DFT results

| Crystal | Case | Functional | Remark | E_seg relative to a substitutional site in bulk Cu (negative if bound) [eV] |
|---|---|---|---|---|
| La at the Σ5 (310)[001] symmetric tilt grain boundary in fcc Cu | substituting on the most open Cu site, one solute atom per 0.81 nm² | r2SCAN | this method missed its lab check | -2.64 |